First-principles data

[r²SCAN+rVV10] Mo2GaC (0001) [P63/mmc] on LaAlO3 (110) [Pm-3m]: shortest distance across = 2.03 Å, interface dipole = 1.57 eV
[r²SCAN+rVV10] Cmcm Fe3Al2Si4(010) on Fm-3m RbCl(100): shortest distance across = 2.36 Å, interface dipole = 2.11 eV
[r²SCAN+rVV10] LaPd3 (111) [Pm-3m] on LiNbO2 (0001) [P63/mmc]: shortest distance across = 2.45 Å, interface dipole = 2.04 eV
[r²SCAN+rVV10] Bi2In4S9 (001) [P21/m] on CuInS2 (110) [I-42d]: work of separation = 0.817 J/m², shortest distance across = 2.27 Å, interface dipole = -0.107 eV
[r²SCAN+rVV10 with HSE06 band edges] Fm-3m TiN(100) on P213 FeSi(110), fit 3 (remark: this method failed a lab check: a barrier's change between two metals on one substrate): electron barrier = 0.788 eV, hole barrier = 0.668 eV
[HSE06 + spin-orbit coupling] AlGaSb (Al fraction 0.5)–In0.125Al0.875As0.125Sb0.875 heterointerface (substrate: InAs0.9375Sb0.0625(001)): electron barrier from the first layer into the second = 0.0661 eV, hole barrier from the first layer into the second = 0.204 eV, calculated first layer's gap = 1.19 eV, calculated second layer's gap = 1.46 eV
[r²SCAN with HSE06 band edges] V on GaAs(110) (remark: this method failed a lab check: a barrier's change between two contacts on one III–V crystal; this method failed a lab check: a barrier's change between two nitrides or other such compounds on Si or Ge): electron barrier = 0.294 eV, hole barrier = 0.932 eV; vs measured: V on GaAs: Schottky barrier for electrons 0.8 eV (film, 1e+16 carriers per cm³, MOCVD-grown GaAs, metal deposited in UHV, I-V)
[HSE06 + spin-orbit coupling] InP–ZnMgSe (Zn fraction 0.0625) heterointerface (substrate: ZnSe0.3125Te0.6875(110)) (remark: this method failed a lab check: barrier for electrons): electron barrier from the first layer into the second = 0.771 eV